Relaxed structures from a DFT study of interstitial Ag at the perfect screw dislocation in CdTe (F-43m)

They can include metastable forms and reference structures, such as a clean host or a free molecule. Learned potentials proposed many of the starting structures, and made any amorphous part.

The defect in the dipole's cell (AgCd288Te288, charge +3), relaxed in r2SCAN:
577
Lattice="24.4714 -22.6404 2.3182 23.7863 22.6404 -2.3204 0 0 18.5481" pbc="T T T"
Te 14.3 10.773 -1.073
Cd 16.985 11.675 -0.882
Cd 33.035 11.894 -0.857
Te 17.006 14.521 -0.903
Cd 30.328 8.121 -0.788
Te 27.674 7.123 -0.671
Cd 22.318 7.951 -0.66
Te 30.357 10.946 -0.703
Te 22.344 10.789 -0.641
Cd 25.006 11.778 -0.611
Cd 19.67 15.479 -0.538
Cd 27.668 15.608 -0.492
Te 25.009 14.612 -0.443
Te 19.654 18.312 -0.202
Te 27.623 18.434 -0.194
Cd 22.307 19.322 -0.136
Te 2.28 -0.46 0.284
Cd 4.939 0.525 0.317
Cd 45.116 0.391 0.424
Cd 14.453 -3.309 0.484
Te 10.29 -0.431 0.529
Te 42.424 -0.642 0.61
Te 4.893 3.349 0.574
Cd 7.561 4.29 0.764
Te 7.566 7.129 0.812
Cd 39.757 4.23 0.878
Te 39.744 7.056 1.036
Cd 10.253 8.001 1.082
Cd 36.14 -7.138 1.163
Te 36.525 -4.273 1.245
Cd 37.034 0.579 1.204
Te 37.049 3.383 1.208
Cd 12.954 11.697 1.23
Te 12.941 3.242 1.292
Cd 34.369 8.111 1.32
Cd 11.931 -6.942 1.438
Cd 12.914 0.405 1.403
Te 15.626 6.989 1.367
Te 34.375 10.937 1.439
Cd 15.63 4.145 1.53
Cd 31.637 4.393 1.528
Te 31.682 7.204 1.52
Cd 18.302 7.921 1.532
Te 18.322 10.765 1.457
Te 9.255 -7.915 1.645
Te 34.31 -0.237 1.562
Cd 29.007 11.858 1.632
Te 11.936 -4.11 1.747
Cd 34.132 -2.982 1.722
Te 20.991 3.232 1.715
Te 29.004 3.37 1.711
Te 23.666 7.05 1.665
Cd 26.325 8.036 1.655
Te 26.346 10.869 1.705
Cd 20.988 11.726 1.66
Te 18.336 -0.58 1.832
Cd 23.646 4.217 1.759
Te 20.983 14.567 1.793
Te 29.008 14.687 1.812
Cd 20.988 0.403 1.937
Cd 28.965 0.555 1.888
Cd 23.652 15.544 1.871
Cd 6.493 -3.211 2.004
Te 26.348 -0.471 1.987
Cd 26.266 19.377 2.136
Te 23.61 18.373 2.173
Te 23.83 -4.288 2.431
Te 31.79 -4.234 2.413
Cd 26.454 -3.279 2.396
Cd 18.513 -3.359 2.5
Te 6.28 -0.428 2.617
Cd 0.917 0.476 2.619
Te 46.506 -0.525 2.699
Te 29.354 -7.987 2.837
Cd 23.955 -7.108 2.77
Te 15.865 -4.299 2.809
Cd 23.985 -18.431 2.872
Te 21.296 -8.071 2.858
Cd 32.031 -7.091 2.935
Cd 8.928 0.543 2.853
Te 21.308 -19.42 2.959
Te 23.991 -15.597 2.99
Cd 26.661 -14.627 2.989
Te 26.679 -11.786 2.953
Cd 21.31 -10.901 2.997
Cd 29.346 -10.838 3.029
Cd 41.051 0.349 3.025
Cd 18.643 -14.668 3.13
Cd 15.935 -7.114 3.124
Te 8.915 3.367 3.092
Te 18.638 -11.839 3.176
Te 34.734 -11.783 3.243
Te 41.07 3.195 3.16
Te 40.343 -4.394 3.296
Te 11.596 7.051 3.426
Cd 38.409 8.043 3.379
Cd 13.271 -10.784 3.547
Te 37.46 -8.084 3.497
Te 38.303 -0.434 3.519
Cd 35.706 4.342 3.549
Cd 37.831 -3.211 3.622
Cd 11.594 4.203 3.578
Te 35.713 7.16 3.62
Te 14.297 10.779 3.566
Te 13.266 -7.951 3.712
Cd 40.145 -7.195 3.74
Cd 14.284 7.931 3.665
Te 14.292 -0.658 3.842
Te 33.012 3.465 3.824
Cd 16.988 11.665 3.768
Cd 33.041 11.889 3.78
Te 16.999 14.514 3.768
Cd 32.905 0.672 3.9
Te 16.96 3.189 3.872
Te 19.639 7.006 3.869
Cd 30.335 8.118 3.856
Te 30.363 10.942 3.935
Cd 7.896 -6.998 3.99
Cd 19.622 4.165 4.005
Cd 27.651 4.294 4.034
Te 27.681 7.12 3.968
Cd 22.305 7.972 3.97
Te 22.323 10.812 3.982
Cd 24.99 11.789 4.023
Cd 16.939 0.342 4.105
Te 25.004 3.297 4.084
Cd 19.653 15.502 4.115
Cd 27.647 15.611 4.14
Cd 10.471 -3.166 4.191
Te 30.331 -0.411 4.215
Te 24.981 14.624 4.186
Te 7.827 -4.165 4.294
Te 22.359 -0.53 4.276
Cd 24.997 0.474 4.292
Te 27.584 18.436 4.442
Cd 42.79 -3.326 4.47
Te 19.634 18.337 4.463
Cd 22.296 19.331 4.505
Te 27.82 -4.252 4.724
Cd 22.497 -3.334 4.736
Cd 30.413 -3.197 4.703
Te 19.856 -4.316 4.833
Te 2.27 -0.461 4.913
Cd 4.931 0.521 4.95
Te 25.319 -8.035 5.099
Cd 27.979 -7.074 5.138
Cd 14.454 -3.305 5.119
Cd 45.147 0.422 5.052
Te 25.345 -19.339 5.178
Cd 28.016 -18.367 5.212
Cd 19.948 -7.133 5.172
Te 10.289 -0.431 5.167
Te 4.89 3.346 5.208
Cd 19.966 -18.469 5.295
Te 28.021 -15.531 5.309
Cd 22.645 -14.67 5.314
Te 22.657 -11.834 5.312
Cd 25.323 -10.872 5.266
Te 33.452 -7.945 5.304
Te 42.467 -0.592 5.254
Te 19.972 -15.636 5.433
Cd 30.694 -14.58 5.436
Te 30.719 -11.733 5.362
Te 17.284 -8.064 5.434
Cd 7.558 4.287 5.399
Te 7.564 7.127 5.449
Cd 17.294 -10.891 5.505
Cd 33.401 -10.816 5.532
Cd 39.766 4.234 5.506
Te 39.748 7.06 5.671
Cd 10.25 7.998 5.72
Te 14.609 -11.768 5.837
Cd 36.142 -7.144 5.803
Te 36.491 -4.266 5.933
Cd 37.038 0.61 5.864
Te 12.941 3.244 5.929
Te 37.052 3.41 5.855
Cd 12.946 11.685 5.872
Ag 40.442 -4.461 5.967
Cd 12.914 0.406 6.04
Te 15.625 6.993 6.003
Cd 34.372 8.104 5.963
Cd 11.934 -6.943 6.074
Te 18.308 10.785 6.124
Te 34.377 10.931 6.078
Te 34.316 -0.221 6.209
Cd 15.629 4.149 6.167
Cd 31.653 4.372 6.163
Te 31.688 7.188 6.159
Cd 18.297 7.939 6.175
Te 9.261 -7.919 6.279
Te 20.988 3.234 6.329
Te 23.663 7.054 6.287
Cd 26.322 8.038 6.284
Te 26.345 10.87 6.328
Cd 20.982 11.731 6.298
Cd 29.007 11.859 6.262
Te 11.939 -4.111 6.381
Cd 34.106 -2.958 6.4
Te 29.013 3.365 6.35
Cd 23.641 4.222 6.389
Te 20.971 14.575 6.438
Te 29.01 14.688 6.433
Te 18.334 -0.58 6.465
Cd 28.977 0.549 6.529
Cd 23.642 15.553 6.512
Cd 6.46 -3.216 6.642
Te 26.358 -0.473 6.624
Cd 20.985 0.404 6.563
Te 23.566 18.379 6.835
Cd 26.23 19.372 6.782
Cd 26.483 -3.282 7.026
Te 23.851 -4.283 7.066
Te 31.773 -4.237 7.052
Cd 18.51 -3.36 7.134
Te 46.517 -0.513 7.332
Te 6.27 -0.431 7.252
Cd 0.926 0.482 7.254
Cd 23.957 -7.104 7.403
Te 15.863 -4.301 7.444
Cd 23.998 -18.416 7.508
Te 21.3 -8.068 7.493
Te 29.363 -7.983 7.478
Cd 8.921 0.538 7.489
Te 21.322 -19.393 7.595
Te 23.999 -15.584 7.626
Cd 26.67 -14.62 7.626
Te 26.685 -11.78 7.59
Cd 21.313 -10.898 7.632
Cd 32.044 -7.091 7.579
Cd 41.087 0.373 7.634
Cd 29.353 -10.833 7.667
Te 8.912 3.362 7.728
Cd 18.646 -14.664 7.764
Te 18.641 -11.836 7.812
Cd 15.935 -7.116 7.76
Te 41.073 3.213 7.799
Te 34.726 -11.786 7.882
Cd 38.412 8.04 8.017
Te 37.447 -8.097 8.146
Te 38.335 -0.428 8.149
Te 11.597 7.048 8.062
Cd 13.272 -10.787 8.185
Cd 11.591 4.2 8.215
Cd 35.713 4.339 8.208
Te 14.3 10.777 8.208
Te 13.266 -7.953 8.349
Cd 37.81 -3.186 8.254
Te 35.716 7.157 8.266
Cd 14.287 7.926 8.306
Cd 40.144 -7.279 8.428
Cd 16.98 11.69 8.45
Cd 33.038 11.89 8.415
Te 14.289 -0.663 8.477
Te 16.958 3.181 8.506
Te 33.019 3.459 8.472
Te 19.654 6.974 8.481
Cd 30.33 8.118 8.482
Te 16.983 14.543 8.509
Cd 7.899 -7 8.619
Te 40.277 -4.464 8.626
Cd 32.92 0.664 8.559
Cd 19.627 4.135 8.632
Te 27.675 7.122 8.599
Cd 22.311 7.962 8.601
Te 22.337 10.801 8.603
Te 30.359 10.943 8.566
Cd 16.936 0.334 8.74
Te 24.999 3.299 8.713
Cd 27.646 4.295 8.663
Cd 25.001 11.784 8.651
Cd 10.472 -3.168 8.82
Te 25.004 14.619 8.803
Cd 19.656 15.479 8.776
Cd 27.666 15.608 8.768
Te 7.827 -4.167 8.916
Te 22.354 -0.526 8.906
Te 30.341 -0.409 8.861
Cd 24.993 0.475 8.921
Cd 42.815 -3.291 9.141
Te 27.606 18.434 9.056
Te 19.559 18.318 9.155
Cd 22.233 19.327 9.173
Te 27.833 -4.245 9.367
Cd 22.494 -3.331 9.36
Cd 30.432 -3.193 9.354
Te 19.855 -4.317 9.465
Te 2.266 -0.462 9.552
Cd 4.928 0.517 9.588
Te 25.317 -8.032 9.734
Cd 45.169 0.44 9.684
Te 25.352 -19.333 9.814
Cd 28.022 -18.363 9.849
Cd 19.949 -7.134 9.808
Cd 27.973 -7.069 9.769
Cd 14.453 -3.31 9.756
Te 10.284 -0.436 9.803
Te 4.889 3.344 9.846
Cd 19.971 -18.459 9.931
Te 28.027 -15.526 9.946
Te 22.658 -11.829 9.949
Cd 25.323 -10.869 9.901
Te 42.488 -0.561 9.882
Cd 22.648 -14.665 9.95
Te 30.727 -11.725 10
Te 33.475 -7.927 9.951
Cd 7.558 4.286 10.035
Te 19.975 -15.626 10.07
Cd 30.699 -14.574 10.074
Cd 17.295 -10.892 10.141
Te 17.284 -8.064 10.07
Cd 39.766 4.229 10.149
Te 7.565 7.126 10.086
Cd 33.409 -10.802 10.174
Te 39.747 7.056 10.312
Cd 10.252 7.998 10.354
Te 14.61 -11.77 10.475
Cd 36.17 -7.114 10.456
Cd 37.058 0.562 10.517
Te 37.062 3.371 10.502
Cd 12.956 11.688 10.511
Te 12.936 3.235 10.565
Te 15.624 6.973 10.639
Cd 34.367 8.112 10.599
Cd 11.933 -6.945 10.71
Te 36.618 -4.262 10.673
Cd 12.909 0.398 10.676
Te 18.355 10.699 10.725
Te 34.374 10.937 10.715
Cd 15.626 4.13 10.803
Cd 31.638 4.388 10.788
Te 31.681 7.201 10.792
Cd 18.315 7.86 10.794
Te 9.257 -7.918 10.913
Te 34.337 -0.261 10.86
Te 23.661 7.05 10.923
Cd 26.321 8.036 10.92
Cd 21.007 11.702 10.93
Cd 29.008 11.858 10.898
Te 11.936 -4.113 11.015
Te 20.987 3.23 10.969
Te 29.003 3.37 10.983
Cd 23.641 4.217 11.024
Te 26.346 10.869 10.964
Te 18.333 -0.583 11.101
Te 21.035 14.544 11.052
Te 29.011 14.688 11.071
Cd 23.695 15.546 11.14
Cd 34.205 -3.007 11.157
Cd 20.985 0.4 11.2
Cd 28.967 0.554 11.161
Cd 6.479 -3.214 11.268
Te 26.348 -0.468 11.257
Te 23.627 18.374 11.431
Cd 26.282 19.381 11.397
Cd 26.456 -3.278 11.645
Te 23.832 -4.286 11.696
Te 31.805 -4.226 11.701
Cd 18.512 -3.362 11.771
Te 6.269 -0.433 11.89
Cd 0.924 0.472 11.896
Cd 23.955 -7.106 12.04
Te 46.508 -0.514 11.977
Cd 24.007 -18.411 12.144
Te 21.297 -8.069 12.13
Te 29.35 -7.984 12.109
Te 15.864 -4.302 12.081
Cd 8.919 0.534 12.127
Te 21.329 -19.379 12.231
Te 26.681 -11.779 12.226
Cd 32.022 -7.083 12.202
Te 24.001 -15.58 12.263
Cd 26.671 -14.619 12.261
Cd 21.311 -10.899 12.269
Cd 29.349 -10.835 12.3
Cd 41.14 0.375 12.273
Cd 18.645 -14.665 12.402
Te 18.639 -11.837 12.45
Cd 15.934 -7.117 12.397
Te 41.078 3.21 12.442
Te 8.906 3.357 12.366
Te 34.735 -11.784 12.52
Te 11.585 7.033 12.699
Cd 38.409 8.041 12.654
Cd 13.271 -10.786 12.821
Te 37.474 -8.086 12.807
Te 38.394 -0.484 12.797
Cd 35.705 4.342 12.826
Te 14.291 10.74 12.844
Cd 11.586 4.186 12.852
Te 35.714 7.159 12.898
Cd 14.276 7.892 12.941
Te 13.265 -7.952 12.986
Cd 37.856 -3.225 13.067
Te 14.289 -0.665 13.115
Te 16.958 3.176 13.146
Te 33.007 3.479 13.094
Te 19.651 6.966 13.138
Cd 30.327 8.121 13.122
Cd 17.018 11.458 13.071
Cd 33.036 11.893 13.053
Te 17.142 14.296 13.107
Cd 40.181 -7.363 13.229
Cd 32.904 0.688 13.163
Te 27.673 7.123 13.237
Cd 22.311 7.95 13.241
Te 22.345 10.789 13.248
Te 30.357 10.946 13.206
Cd 7.9 -6.999 13.256
Cd 19.628 4.128 13.276
Cd 27.643 4.297 13.301
Cd 25.007 11.78 13.292
Cd 16.937 0.33 13.378
Te 24.996 3.299 13.352
Cd 19.743 15.417 13.402
Cd 27.674 15.611 13.41
Cd 10.474 -3.169 13.458
Te 22.352 -0.528 13.546
Te 30.332 -0.406 13.49
Te 25.013 14.615 13.451
Te 7.829 -4.165 13.551
Cd 24.99 0.474 13.56
Te 27.614 18.438 13.695
Te 19.787 18.257 13.763
Cd 22.415 19.351 13.801
Cd 42.935 -3.287 13.867
Te 27.791 -4.254 13.989
Cd 22.495 -3.333 14.001
Cd 30.375 -3.196 13.961
Te 19.855 -4.317 14.104
Te 40.297 -4.526 14.151
Te 2.27 -0.461 14.194
Cd 4.932 0.52 14.228
Cd 45.179 0.439 14.335
Te 25.311 -8.035 14.372
Cd 19.948 -7.134 14.446
Cd 27.97 -7.075 14.408
Cd 14.453 -3.311 14.393
Te 10.285 -0.436 14.44
Te 25.347 -19.342 14.453
Cd 28.017 -18.372 14.486
Cd 25.321 -10.871 14.539
Te 42.495 -0.57 14.546
Te 4.888 3.345 14.485
Cd 19.976 -18.458 14.57
Te 28.018 -15.536 14.583
Cd 22.648 -14.665 14.587
Te 22.655 -11.83 14.586
Te 30.704 -11.745 14.637
Te 33.408 -7.973 14.576
Te 19.974 -15.626 14.708
Cd 30.69 -14.592 14.711
Te 17.283 -8.065 14.708
Cd 7.557 4.283 14.675
Te 7.561 7.122 14.725
Cd 17.294 -10.893 14.78
Cd 33.385 -10.842 14.809
Cd 39.762 4.232 14.787
Te 39.746 7.057 14.948
Cd 10.249 7.989 14.995
Te 14.609 -11.769 15.112
Cd 36.084 -7.183 15.081
Cd 37.081 0.577 15.128
Te 37.054 3.38 15.121
Cd 12.946 11.672 15.143
Te 36.238 -4.287 15.153
Te 12.936 3.232 15.204
Cd 34.365 8.112 15.233
Cd 11.932 -6.945 15.348
Cd 12.911 0.396 15.315
Te 15.624 6.968 15.28
Cd 15.626 4.126 15.443
Cd 31.637 4.386 15.427
Te 31.679 7.2 15.429
Te 18.362 10.677 15.421
Te 34.372 10.938 15.352
Te 34.318 -0.165 15.486
Cd 18.317 7.842 15.466
Cd 29.007 11.86 15.539
Te 9.256 -7.915 15.553
Te 20.987 3.228 15.615
Te 29.002 3.369 15.62
Te 23.662 7.049 15.567
Cd 26.321 8.036 15.561
Te 26.346 10.869 15.608
Cd 21.016 11.681 15.577
Te 11.936 -4.112 15.653
Cd 33.935 -2.864 15.686
Te 18.333 -0.584 15.741
Cd 23.641 4.216 15.665
Te 21.042 14.521 15.728
Te 29.012 14.69 15.716
Cd 20.985 0.399 15.841
Cd 28.965 0.553 15.796
Cd 23.695 15.536 15.788
Cd 6.486 -3.212 15.907
Te 26.347 -0.471 15.895
Te 23.666 18.362 16.106
Cd 26.311 19.381 16.053
Te 23.835 -4.285 16.338
Te 31.683 -4.252 16.336
Cd 26.464 -3.28 16.296
Cd 18.511 -3.363 16.409
Te 6.276 -0.43 16.527
Cd 0.933 0.483 16.541
Te 46.521 -0.516 16.623
Cd 23.953 -7.105 16.679
Te 15.863 -4.302 16.719
Cd 24.005 -18.413 16.782
Te 21.295 -8.07 16.768
Te 29.342 -7.989 16.752
Cd 8.925 0.54 16.764
Te 21.327 -19.383 16.873
Te 23.997 -15.583 16.901
Cd 26.668 -14.622 16.899
Te 26.676 -11.783 16.865
Cd 21.31 -10.9 16.908
Cd 29.343 -10.838 16.942
Cd 32.022 -7.103 16.856
Cd 41.068 0.361 16.914
Cd 18.645 -14.667 17.041
Cd 15.933 -7.117 17.035
Te 40.239 -4.484 16.956
Te 8.913 3.364 17.004
Te 18.638 -11.839 17.088
Te 41.063 3.197 17.079
Te 34.725 -11.796 17.154
Te 11.597 7.047 17.338
Cd 38.409 8.042 17.291
Te 37.44 -8.106 17.399
Cd 37.67 -3.249 17.384
Te 38.323 -0.499 17.424
Cd 13.269 -10.785 17.458
Cd 11.592 4.199 17.49
Cd 35.706 4.342 17.46
Te 35.714 7.159 17.53
Te 13.264 -7.952 17.624
Cd 40.156 -7.346 17.585
Cd 14.287 7.922 17.576
Te 33.005 3.491 17.741
Te 14.291 -0.664 17.754
Cd 32.888 0.704 17.829
Te 16.959 3.177 17.786
Te 19.66 6.96 17.799
Cd 7.9 -6.996 17.897
Cd 19.63 4.123 17.926
Cd 27.645 4.297 17.94
Cd 16.939 0.331 18.018
Te 24.998 3.299 17.993
Cd 10.477 -3.166 18.097
Te 30.324 -0.408 18.129
Te 7.832 -4.162 18.193
Te 22.352 -0.525 18.187
Cd 24.991 0.474 18.199
Cd 42.923 -3.311 18.315
Te 27.791 -4.252 18.647
Cd 22.494 -3.331 18.641
Cd 30.377 -3.192 18.645
Te 19.854 -4.316 18.743
Te 25.309 -8.038 19.01
Te 25.349 -19.334 19.092
Cd 28.02 -18.365 19.126
Cd 19.948 -7.134 19.084
Cd 27.965 -7.075 19.051
Cd 19.963 -18.47 19.212
Te 28.021 -15.529 19.221
Cd 22.643 -14.672 19.227
Te 22.652 -11.837 19.224
Cd 25.317 -10.875 19.178
Te 33.452 -7.949 19.215
Te 19.969 -15.637 19.347
Cd 30.694 -14.581 19.349
Te 30.717 -11.734 19.273
Te 17.283 -8.064 19.345
Cd 17.294 -10.892 19.417
Cd 33.399 -10.822 19.446
Te 14.609 -11.768 19.748
